Calculations on Th3OsC3 in Cmcm with derived from the RPA on the volume (on r2SCAN's orbitals) yield a mass of Th per volume by the RPA of 8.99 g/cm³.

Calculations on Al3SiTh2 in Pmm2 with derived from the RPA on the volume (on r2SCAN's orbitals) yield a mass of Th per volume by the RPA of 5.79 g/cm³.

Calculations on LaSi6Th2 in P6/mmm with derived from the RPA on the volume (on r2SCAN's orbitals) yield a mass of Th per volume by the RPA of 4.17 g/cm³.

With derived from the RPA on the volume (on r2SCAN's orbitals), we obtain for BaN2Th in P6_3/mmc a mass of Th per volume by the RPA of 4.93 g/cm³.

With derived from the RPA on the volume (on r2SCAN's orbitals), we obtain for GeSeTh in I4/mmm a mass of Th per volume by the RPA of 5.39 g/cm³.